DFT results

| compound | symmetry | case | method | remark | result |
|---|---|---|---|---|---|
| CsRbH2 | R-3m | - | HSE06 hybrid DFT | - | calculated smallest direct gap 3.382 eV |
| 4H-silicon carbide(10-10) surface | - | 10.7 Å layer with hydrogen surface passivation | PBE+D4 | doubtful: it includes the strain energy of another functional's geometry | surface energy relative to the bulk and H2 molecules 0.256 J/m² |
| MgPbSSe | R3m, rhombohedral | - | DFT (PBEsol) | - | energy of formation -0.91 eV/atom |
| ordered SnSe1.25S0.75 | Cm, monoclinic | free-standing 2D crystal, thickness of 2 layers | PBE+D3(BJ) | - | cleavage energy 0.37 J/m2 |